With rev-vdW-DF2//r2SCAN+rVV10, we obtain for the F2/monoclinic HfO2(001) adsorption system, bare surface (coverage 0.95 per nm², reacted: split into 2 × F (on Hf), 1 F-F bond opened) (remark: not checked against measurements; the surface is metastable, as it has a lower form) a reactive adsorption energy from the gas (negative if exothermic) of -6.13 eV. Calculations on the HI/monoclinic ZrO2(-111) adsorption system, bare surface (coverage 0.75 per nm², reacted: split into I (on Zr) and H (on O), 1 I-H bond opened) with r2SCAN+rVV10 (remark: not checked against measurements; other products may be lower) yield a reactive adsorption energy from the gas (negative if exothermic) of -2.22 eV. With rev-vdW-DF2//r2SCAN+rVV10, we obtain for trisilylamine adsorbed on fluorinated bixbyite In2O3(111), with 3.4 bridging F per nm² (coverage 0.56 per nm², reacted: split into Si3NH8 (on O) and H (on O), 1 Si-H bond opened) (remark: not checked against measurements; electrons probably enter the slab's conduction band, so it's sensitive to the cell and method; other products may be lower) a reactive adsorption energy from the gas (negative if exothermic) of -2.51 eV. Calculations on acetylacetone (enol) adsorbed on bare anatase TiO2(001) (coverage 0.78 per nm², reacted: split into C5H7O2 (on O and Ti) and H (on O), 1 O-H bond opened) with ωB97M-V//r2SCAN+rVV10 (remark: the real surface's reconstruction is left out; the surface is metastable, as it has a lower form; other products may be lower) yield a reactive adsorption energy from the gas (negative if exothermic) of -3.20 eV.